First-principles data

With HSE06+D3(BJ), we obtain for Sn$_{2}$SiS$_{2}$Se$_{4}$ in P3m1, no. 156 a ΔH$_{f}$ of -0.45 eV atom⁻¹.
Calculations on SrGeSe$_{2}$ in Cm, no. 8 with LAK yield a ΔH$_{f}$ of -1.20 eV atom⁻¹.
With PBEsol, we obtain for LiIn2SbTe2 in I-4m2 a ΔH$_{f}$ of -0.40 eV atom⁻¹.
Calculations on HfMo$_{2}$O$_{8}$ in P-3m1, no. 164 with r2SCAN+D3(BJ) yield a ΔH$_{f}$ of -2.55 eV atom⁻¹.